Calculated properties

Compound; Space group; Method; Magnetization M [μB per atom]
NaBiNiWO6; R3; HSE06; 0.00
Ti3W2SbAs9; C2/m; r2SCAN; 0.00